Relaxed structures from a DFT study of NH3 adsorbed on Ir(111) precovered with 1.9 CH2CHCH2 per nm²

They can include metastable forms and reference structures, such as a clean host or a free molecule. Learned potentials proposed many of the starting structures, and made any amorphous part.

A slab (C6H13Ir96N), relaxed in rev-vdW-DF2 with the first 64 atoms held:
116
Lattice="10.9144 0 0 -5.4572 9.4522 0 0 0 27.5" pbc="T T F"
Ir 1.364 0.788 6
Ir 4.093 0.788 6
Ir 6.822 0.788 6
Ir 9.55 0.788 6
Ir 0 3.151 6
Ir 2.729 3.151 6
Ir 5.457 3.151 6
Ir 8.186 3.151 6
Ir -1.364 5.514 6
Ir 1.364 5.514 6
Ir 4.093 5.514 6
Ir 6.822 5.514 6
Ir -2.729 7.877 6
Ir 0 7.877 6
Ir 2.729 7.877 6
Ir 5.457 7.877 6
Ir 0 0 8.228
Ir 2.729 0 8.228
Ir 5.457 0 8.228
Ir 8.186 0 8.228
Ir -1.364 2.363 8.228
Ir 1.364 2.363 8.228
Ir 4.093 2.363 8.228
Ir 6.822 2.363 8.228
Ir -2.729 4.726 8.228
Ir 0 4.726 8.228
Ir 2.729 4.726 8.228
Ir 5.457 4.726 8.228
Ir -4.093 7.089 8.228
Ir -1.364 7.089 8.228
Ir 1.364 7.089 8.228
Ir 4.093 7.089 8.228
Ir 0 1.575 10.456
Ir 2.729 1.575 10.456
Ir 5.457 1.575 10.456
Ir 8.186 1.575 10.456
Ir -1.364 3.938 10.456
Ir 1.364 3.938 10.456
Ir 4.093 3.938 10.456
Ir 6.822 3.938 10.456
Ir -2.729 6.301 10.456
Ir 0 6.301 10.456
Ir 2.729 6.301 10.456
Ir 5.457 6.301 10.456
Ir -4.093 8.665 10.456
Ir -1.364 8.665 10.456
Ir 1.364 8.665 10.456
Ir 4.093 8.665 10.456
Ir 1.364 0.788 12.684
Ir 4.093 0.788 12.684
Ir 6.822 0.788 12.684
Ir 9.55 0.788 12.684
Ir 0 3.151 12.684
Ir 2.729 3.151 12.684
Ir 5.457 3.151 12.684
Ir 8.186 3.151 12.684
Ir -1.364 5.514 12.684
Ir 1.364 5.514 12.684
Ir 4.093 5.514 12.684
Ir 6.822 5.514 12.684
Ir -2.729 7.877 12.684
Ir 0 7.877 12.684
Ir 2.729 7.877 12.684
Ir 5.457 7.877 12.684
Ir 0.006 0.01 14.903
Ir 2.742 0.002 14.909
Ir 8.2 0.008 14.898
Ir 1.357 2.349 14.916
Ir 9.557 2.345 14.925
Ir 4.098 2.382 14.93
Ir 6.83 2.355 14.903
Ir -2.724 4.719 14.881
Ir 0.009 4.715 14.879
Ir 2.743 4.723 14.923
Ir 5.448 4.709 14.905
Ir -1.352 7.099 14.906
Ir 1.38 7.084 14.91
Ir 4.09 7.08 14.907
Ir 6.82 7.083 14.896
Ir 0.002 9.448 14.915
Ir 4.111 8.629 17.047
Ir 2.744 1.564 17.061
Ir 5.487 1.561 17.067
Ir 1.338 3.931 17.051
Ir 6.855 3.935 17.062
Ir -1.358 3.975 17.057
Ir -2.72 6.285 17.066
Ir 0.014 6.278 17.067
Ir 5.51 6.306 17.051
Ir -4.077 8.64 17.069
Ir 1.391 8.658 17.065
Ir 8.179 1.581 17.179
Ir 2.714 6.305 17.185
Ir -1.35 8.654 17.152
Ir 0.029 1.565 17.296
Ir 4.115 3.916 17.28
C 9.969 1.05 19.293
C 8.587 1.558 19.27
C 4.086 5.051 19.287
C 2.942 5.974 19.276
N -1.339 8.614 19.309
C 0.22 1.86 19.427
C 3.991 3.634 19.419
H 5.074 5.504 19.451
H 4.628 9.424 19.474
H -0.53 8.071 19.628
H -2.202 8.168 19.637
H 4.179 0.118 19.673
H 7.869 0.875 19.745
H 8.489 2.581 19.657
H 0.094 2.912 19.701
H 3.027 3.209 19.713
H 2.017 5.53 19.67
H 1.135 1.396 19.806
H 4.867 3.091 19.786
H 3.16 6.94 19.751

A slab (C6H13Ir96N), relaxed in rev-vdW-DF2 with the first 64 atoms held:
116
Lattice="10.9144 0 0 -5.4572 9.4522 0 0 0 27.5" pbc="T T F"
Ir 1.364 0.788 6
Ir 4.093 0.788 6
Ir 6.822 0.788 6
Ir 9.55 0.788 6
Ir 0 3.151 6
Ir 2.729 3.151 6
Ir 5.457 3.151 6
Ir 8.186 3.151 6
Ir -1.364 5.514 6
Ir 1.364 5.514 6
Ir 4.093 5.514 6
Ir 6.822 5.514 6
Ir -2.729 7.877 6
Ir 0 7.877 6
Ir 2.729 7.877 6
Ir 5.457 7.877 6
Ir 0 0 8.228
Ir 2.729 0 8.228
Ir 5.457 0 8.228
Ir 8.186 0 8.228
Ir -1.364 2.363 8.228
Ir 1.364 2.363 8.228
Ir 4.093 2.363 8.228
Ir 6.822 2.363 8.228
Ir -2.729 4.726 8.228
Ir 0 4.726 8.228
Ir 2.729 4.726 8.228
Ir 5.457 4.726 8.228
Ir -4.093 7.089 8.228
Ir -1.364 7.089 8.228
Ir 1.364 7.089 8.228
Ir 4.093 7.089 8.228
Ir 0 1.575 10.456
Ir 2.729 1.575 10.456
Ir 5.457 1.575 10.456
Ir 8.186 1.575 10.456
Ir -1.364 3.938 10.456
Ir 1.364 3.938 10.456
Ir 4.093 3.938 10.456
Ir 6.822 3.938 10.456
Ir -2.729 6.301 10.456
Ir 0 6.301 10.456
Ir 2.729 6.301 10.456
Ir 5.457 6.301 10.456
Ir -4.093 8.665 10.456
Ir -1.364 8.665 10.456
Ir 1.364 8.665 10.456
Ir 4.093 8.665 10.456
Ir 1.364 0.788 12.684
Ir 4.093 0.788 12.684
Ir 6.822 0.788 12.684
Ir 9.55 0.788 12.684
Ir 0 3.151 12.684
Ir 2.729 3.151 12.684
Ir 5.457 3.151 12.684
Ir 8.186 3.151 12.684
Ir -1.364 5.514 12.684
Ir 1.364 5.514 12.684
Ir 4.093 5.514 12.684
Ir 6.822 5.514 12.684
Ir -2.729 7.877 12.684
Ir 0 7.877 12.684
Ir 2.729 7.877 12.684
Ir 5.457 7.877 12.684
Ir 0.005 0.012 14.906
Ir 2.735 0.012 14.879
Ir 5.467 0.009 14.913
Ir 8.196 0.009 14.902
Ir 9.552 2.349 14.922
Ir 1.354 2.352 14.913
Ir 4.103 2.372 14.938
Ir 6.822 2.353 14.94
Ir 0.012 4.716 14.883
Ir 2.741 4.726 14.924
Ir 5.444 4.708 14.903
Ir 8.182 4.714 14.885
Ir -1.351 7.089 14.885
Ir 1.391 7.079 14.917
Ir 4.087 7.085 14.909
Ir 6.815 7.084 14.893
Ir 5.508 6.316 17.049
Ir 4.106 8.639 17.047
Ir 2.733 1.547 17.058
Ir 1.335 3.935 17.05
Ir -1.363 3.978 17.058
Ir 6.847 3.962 17.069
Ir -2.713 6.3 17.073
Ir -0.011 6.297 17.064
Ir -4.055 8.645 17.068
Ir -1.371 8.644 17.067
Ir 1.375 8.656 17.058
Ir 5.463 1.556 17.155
Ir 8.205 1.579 17.179
Ir 4.089 3.938 17.172
Ir 0.033 1.568 17.305
Ir 2.723 6.311 17.305
C 10.051 1.063 19.294
N 5.388 1.472 19.3
C 8.645 1.52 19.267
C 3.923 4.327 19.265
C 3.626 5.776 19.292
C 0.268 1.92 19.424
C 2.321 6.334 19.426
H 4.481 6.433 19.495
H 4.75 9.448 19.498
H 5.486 0.493 19.588
H 4.48 1.824 19.619
H 6.14 2.031 19.714
H 8.518 2.531 19.684
H 0.103 2.971 19.682
H 3.107 3.721 19.688
H 1.486 5.677 19.688
H 7.983 0.79 19.757
H 1.204 1.496 19.794
H 4.886 4.111 19.75
H 2.223 7.357 19.799

A slab (C6H13Ir96N), relaxed in rev-vdW-DF2 with the first 64 atoms held:
116
Lattice="10.9144 0 0 -5.4572 9.4522 0 0 0 27.5" pbc="T T F"
Ir 1.364 0.788 6
Ir 4.093 0.788 6
Ir 6.822 0.788 6
Ir 9.55 0.788 6
Ir 0 3.151 6
Ir 2.729 3.151 6
Ir 5.457 3.151 6
Ir 8.186 3.151 6
Ir -1.364 5.514 6
Ir 1.364 5.514 6
Ir 4.093 5.514 6
Ir 6.822 5.514 6
Ir -2.729 7.877 6
Ir 0 7.877 6
Ir 2.729 7.877 6
Ir 5.457 7.877 6
Ir 0 0 8.228
Ir 2.729 0 8.228
Ir 5.457 0 8.228
Ir 8.186 0 8.228
Ir -1.364 2.363 8.228
Ir 1.364 2.363 8.228
Ir 4.093 2.363 8.228
Ir 6.822 2.363 8.228
Ir -2.729 4.726 8.228
Ir 0 4.726 8.228
Ir 2.729 4.726 8.228
Ir 5.457 4.726 8.228
Ir -4.093 7.089 8.228
Ir -1.364 7.089 8.228
Ir 1.364 7.089 8.228
Ir 4.093 7.089 8.228
Ir 0 1.575 10.456
Ir 2.729 1.575 10.456
Ir 5.457 1.575 10.456
Ir 8.186 1.575 10.456
Ir -1.364 3.938 10.456
Ir 1.364 3.938 10.456
Ir 4.093 3.938 10.456
Ir 6.822 3.938 10.456
Ir -2.729 6.301 10.456
Ir 0 6.301 10.456
Ir 2.729 6.301 10.456
Ir 5.457 6.301 10.456
Ir -4.093 8.665 10.456
Ir -1.364 8.665 10.456
Ir 1.364 8.665 10.456
Ir 4.093 8.665 10.456
Ir 1.364 0.788 12.684
Ir 4.093 0.788 12.684
Ir 6.822 0.788 12.684
Ir 9.55 0.788 12.684
Ir 0 3.151 12.684
Ir 2.729 3.151 12.684
Ir 5.457 3.151 12.684
Ir 8.186 3.151 12.684
Ir -1.364 5.514 12.684
Ir 1.364 5.514 12.684
Ir 4.093 5.514 12.684
Ir 6.822 5.514 12.684
Ir -2.729 7.877 12.684
Ir 0 7.877 12.684
Ir 2.729 7.877 12.684
Ir 5.457 7.877 12.684
Ir 2.742 0.005 14.918
Ir 8.187 0.004 14.896
Ir 4.097 2.348 14.9
Ir -1.358 2.38 14.901
Ir 1.377 2.357 14.905
Ir 6.827 2.371 14.902
Ir -0.005 4.719 14.914
Ir 2.733 4.726 14.915
Ir 5.48 4.708 14.925
Ir 8.192 4.711 14.924
Ir -4.077 7.079 14.883
Ir -1.358 7.107 14.917
Ir 1.37 7.078 14.905
Ir 4.089 7.073 14.909
Ir -0.014 9.443 14.909
Ir -5.446 9.451 14.888
Ir 5.478 1.581 17.05
Ir 8.198 1.527 17.053
Ir 0.006 1.558 17.066
Ir 1.374 3.92 17.07
Ir 4.097 3.919 17.063
Ir -2.733 6.325 17.056
Ir 0.007 6.285 17.06
Ir 5.478 6.307 17.066
Ir -4.128 8.642 17.053
Ir 1.388 8.667 17.063
Ir 4.108 8.671 17.067
Ir 2.738 1.587 17.173
Ir -1.336 3.944 17.174
Ir 2.737 6.296 17.15
Ir 6.817 3.936 17.301
Ir -1.346 8.642 17.317
C 2.948 1.228 19.268
C 7.823 3.396 19.292
C -1.715 3.918 19.271
N 2.754 6.305 19.31
C -2.239 9.23 19.303
C 6.649 4.192 19.435
C -0.946 8.645 19.439
H 7.72 2.315 19.462
H -3.105 8.586 19.502
H 3.557 6.853 19.633
H 1.998 1.503 19.744
H 3.78 1.833 19.657
H -0.988 3.242 19.739
H -1.63 4.94 19.667
H 6.767 5.243 19.719
H 2.827 5.341 19.652
H 1.887 6.728 19.657
H -0.102 9.294 19.693
H 5.74 3.716 19.813
H -0.875 7.626 19.829

A slab (C6H13Ir96N), relaxed in rev-vdW-DF2 with the first 64 atoms held:
116
Lattice="10.9144 0 0 -5.4572 9.4522 0 0 0 27.5" pbc="T T F"
Ir 1.364 0.788 6
Ir 4.093 0.788 6
Ir 6.822 0.788 6
Ir 9.55 0.788 6
Ir 0 3.151 6
Ir 2.729 3.151 6
Ir 5.457 3.151 6
Ir 8.186 3.151 6
Ir -1.364 5.514 6
Ir 1.364 5.514 6
Ir 4.093 5.514 6
Ir 6.822 5.514 6
Ir -2.729 7.877 6
Ir 0 7.877 6
Ir 2.729 7.877 6
Ir 5.457 7.877 6
Ir 0 0 8.228
Ir 2.729 0 8.228
Ir 5.457 0 8.228
Ir 8.186 0 8.228
Ir -1.364 2.363 8.228
Ir 1.364 2.363 8.228
Ir 4.093 2.363 8.228
Ir 6.822 2.363 8.228
Ir -2.729 4.726 8.228
Ir 0 4.726 8.228
Ir 2.729 4.726 8.228
Ir 5.457 4.726 8.228
Ir -4.093 7.089 8.228
Ir -1.364 7.089 8.228
Ir 1.364 7.089 8.228
Ir 4.093 7.089 8.228
Ir 0 1.575 10.456
Ir 2.729 1.575 10.456
Ir 5.457 1.575 10.456
Ir 8.186 1.575 10.456
Ir -1.364 3.938 10.456
Ir 1.364 3.938 10.456
Ir 4.093 3.938 10.456
Ir 6.822 3.938 10.456
Ir -2.729 6.301 10.456
Ir 0 6.301 10.456
Ir 2.729 6.301 10.456
Ir 5.457 6.301 10.456
Ir -4.093 8.665 10.456
Ir -1.364 8.665 10.456
Ir 1.364 8.665 10.456
Ir 4.093 8.665 10.456
Ir 1.364 0.788 12.684
Ir 4.093 0.788 12.684
Ir 6.822 0.788 12.684
Ir 9.55 0.788 12.684
Ir 0 3.151 12.684
Ir 2.729 3.151 12.684
Ir 5.457 3.151 12.684
Ir 8.186 3.151 12.684
Ir -1.364 5.514 12.684
Ir 1.364 5.514 12.684
Ir 4.093 5.514 12.684
Ir 6.822 5.514 12.684
Ir -2.729 7.877 12.684
Ir 0 7.877 12.684
Ir 2.729 7.877 12.684
Ir 5.457 7.877 12.684
Ir 0.006 0.01 14.903
Ir 2.742 0.002 14.909
Ir 8.2 0.008 14.898
Ir 1.357 2.349 14.917
Ir 9.557 2.345 14.924
Ir 4.098 2.382 14.93
Ir 6.83 2.355 14.903
Ir -2.724 4.719 14.881
Ir 0.009 4.715 14.879
Ir 2.743 4.723 14.922
Ir 5.448 4.71 14.905
Ir -1.352 7.099 14.906
Ir 1.38 7.084 14.91
Ir 4.09 7.08 14.907
Ir 6.82 7.083 14.896
Ir 0.002 9.448 14.915
Ir 4.112 8.629 17.047
Ir 2.744 1.564 17.061
Ir 5.487 1.561 17.067
Ir 1.338 3.932 17.051
Ir 6.855 3.935 17.062
Ir -1.358 3.975 17.057
Ir -2.72 6.284 17.066
Ir 0.014 6.278 17.066
Ir 5.511 6.306 17.051
Ir -4.077 8.64 17.069
Ir 1.392 8.658 17.066
Ir 8.179 1.581 17.179
Ir 2.714 6.305 17.185
Ir -1.35 8.653 17.152
Ir 0.03 1.564 17.296
Ir 4.115 3.915 17.279
C 9.969 1.05 19.293
C 8.587 1.56 19.27
C 4.087 5.054 19.287
C 2.943 5.978 19.276
N -1.335 8.613 19.31
C 0.222 1.857 19.427
C 3.992 3.638 19.419
H 5.075 5.507 19.451
H 4.626 9.424 19.473
H -2.184 8.141 19.638
H -0.51 8.094 19.627
H 4.154 0.118 19.674
H 7.869 0.88 19.746
H 8.492 2.584 19.656
H 0.098 2.91 19.701
H 3.028 3.212 19.714
H 2.018 5.535 19.671
H 3.162 6.944 19.75
H 1.135 1.389 19.805
H 4.867 3.094 19.785

A slab (C6H13Ir96N), relaxed in rev-vdW-DF2 with the first 64 atoms held:
116
Lattice="10.9144 0 0 -5.4572 9.4522 0 0 0 27.5" pbc="T T F"
Ir 1.364 0.788 6
Ir 4.093 0.788 6
Ir 6.822 0.788 6
Ir 9.55 0.788 6
Ir 0 3.151 6
Ir 2.729 3.151 6
Ir 5.457 3.151 6
Ir 8.186 3.151 6
Ir -1.364 5.514 6
Ir 1.364 5.514 6
Ir 4.093 5.514 6
Ir 6.822 5.514 6
Ir -2.729 7.877 6
Ir 0 7.877 6
Ir 2.729 7.877 6
Ir 5.457 7.877 6
Ir 0 0 8.228
Ir 2.729 0 8.228
Ir 5.457 0 8.228
Ir 8.186 0 8.228
Ir -1.364 2.363 8.228
Ir 1.364 2.363 8.228
Ir 4.093 2.363 8.228
Ir 6.822 2.363 8.228
Ir -2.729 4.726 8.228
Ir 0 4.726 8.228
Ir 2.729 4.726 8.228
Ir 5.457 4.726 8.228
Ir -4.093 7.089 8.228
Ir -1.364 7.089 8.228
Ir 1.364 7.089 8.228
Ir 4.093 7.089 8.228
Ir 0 1.575 10.456
Ir 2.729 1.575 10.456
Ir 5.457 1.575 10.456
Ir 8.186 1.575 10.456
Ir -1.364 3.938 10.456
Ir 1.364 3.938 10.456
Ir 4.093 3.938 10.456
Ir 6.822 3.938 10.456
Ir -2.729 6.301 10.456
Ir 0 6.301 10.456
Ir 2.729 6.301 10.456
Ir 5.457 6.301 10.456
Ir -4.093 8.665 10.456
Ir -1.364 8.665 10.456
Ir 1.364 8.665 10.456
Ir 4.093 8.665 10.456
Ir 1.364 0.788 12.684
Ir 4.093 0.788 12.684
Ir 6.822 0.788 12.684
Ir 9.55 0.788 12.684
Ir 0 3.151 12.684
Ir 2.729 3.151 12.684
Ir 5.457 3.151 12.684
Ir 8.186 3.151 12.684
Ir -1.364 5.514 12.684
Ir 1.364 5.514 12.684
Ir 4.093 5.514 12.684
Ir 6.822 5.514 12.684
Ir -2.729 7.877 12.684
Ir 0 7.877 12.684
Ir 2.729 7.877 12.684
Ir 5.457 7.877 12.684
Ir 8.194 0.005 14.908
Ir -1.36 2.358 14.915
Ir 1.37 2.379 14.917
Ir 4.088 2.362 14.883
Ir 6.84 2.36 14.907
Ir -2.722 4.737 14.904
Ir 0.014 4.718 14.899
Ir 2.721 4.726 14.926
Ir 5.463 4.734 14.886
Ir -4.082 7.096 14.915
Ir -1.369 7.08 14.909
Ir 1.38 7.074 14.9
Ir 4.091 7.084 14.903
Ir -5.436 9.436 14.93
Ir -2.741 9.437 14.912
Ir 0.007 9.445 14.888
Ir 5.441 6.271 17.047
Ir 0.001 1.577 17.064
Ir 2.761 1.574 17.051
Ir 5.45 1.564 17.073
Ir 8.189 1.572 17.149
Ir -1.363 3.938 17.065
Ir 4.146 3.907 17.061
Ir 6.823 3.945 17.064
Ir -0.014 6.311 17.053
Ir -1.315 8.672 17.054
Ir 1.364 8.661 17.066
Ir 4.088 8.651 17.071
Ir -2.71 6.29 17.172
Ir 2.752 6.303 17.171
Ir 1.369 3.919 17.285
Ir -4.099 8.678 17.305
N 8.144 1.568 19.308
C 1.413 5.01 19.293
C 2.542 5.958 19.264
C -2.913 6.656 19.265
C -4.013 7.64 19.305
C 1.545 3.596 19.416
C -3.833 9.049 19.422
H 0.422 5.442 19.487
H 5.904 7.239 19.523
H 7.175 1.435 19.616
H -1.963 7.054 19.648
H 8.726 0.802 19.662
H 8.495 2.466 19.656
H 2.524 3.185 19.68
H 3.476 5.532 19.654
H -3.172 5.705 19.748
H 2.306 6.92 19.739
H -2.835 9.434 19.653
H 0.803 0.202 19.814
H 0.694 3.022 19.794
